DFT results

* model SiOCH: methylated a-SiO$_2$, 2.8 Si-CH$_3$ nm⁻², 1.4 OH nm⁻², tricarbonyl(trimethylenemethane)ruthenium adsorbed on a full inhibitor layer of 1,3-dimethylimidazol-2-ylidene (bound by IMe + H* → C5H9N2*; 0.7 per nm²), supercell area 1.45 nm², p$_{gas}$ = 10 Pa: transition-state theory on optB88-vdW//r²SCAN+rVV10 (remark: not checked against measurements; one patch of a glass that a learned potential made; the slab may have a lower form; with estimated vibrations) log10 of the equilibrium fractional coverage by the intact molecule, ignoring reactions (250 °C) -7.8
* bare (0001) face of ruthenium, tetrakis(dimethylamido)hafnium adsorbed on a full inhibitor layer of methoxytrimethylsilane (bound by SiMe3(OMe) → SiC4H11O* + ½ H2; 2.5 per nm²), supercell area 1.57 nm², p$_{gas}$ = 10 Pa: transition-state theory on optB88-vdW//r²SCAN+rVV10 (remark: not checked against measurements; with estimated vibrations) log10 of the equilibrium fractional coverage by the intact molecule, ignoring reactions (250 °C) -7.5
* bare (110) face of tungsten, bis(tert-butylimido)bis(dimethylamido)molybdenum adsorbed on a full inhibitor layer of butanethiol (bound by BuSH → C4H9* + S* + ½ H2; 2.7 per nm²), supercell area 1.48 nm², p$_{gas}$ = 10 Pa: transition-state theory on r²SCAN+rVV10 (remark: not checked against measurements; the inhibitors move aside, over an unknown barrier; with estimated vibrations) log10 of the equilibrium fractional coverage by the intact molecule, ignoring reactions (250 °C) -8.2
* amorphous HfO2 with 6.7 OH per nm², MoO2Cl2 adsorbed on a full inhibitor layer of 3-hexyne (bound by hexyne + H* → C6H11*; 2.5 per nm²), 1.19 nm² cell, gas at 10 Pa: transition-state theory on optB88-vdW//r²SCAN+rVV10 (remark: not checked against measurements; one patch of a glass that a learned potential made; with estimated vibrations) log10 of the equilibrium fractional coverage by the intact molecule, ignoring reactions (400 °C) -9.6
* NH$_2$/NH-terminated amorphous Si$_3$N$_4$ (4.3 NH$_2$/nm², 4.3 NH/nm²), MoO2Cl2 adsorbed on a full inhibitor layer of acetylacetone (enol) (bound by Hacac + NH2* → C5H7O2* + NH3; 3.4 per nm²), less one molecule per cell,, supercell area 1.16 nm², p$_{gas}$ = 10 Pa: transition-state theory on ωB97M-V//r²SCAN+rVV10 (remark: not checked against measurements; one patch of a glass that a learned potential made; the slab has a lower form; with estimated vibrations) log10 of the equilibrium fractional coverage by the intact molecule, ignoring reactions (400 °C) -6.6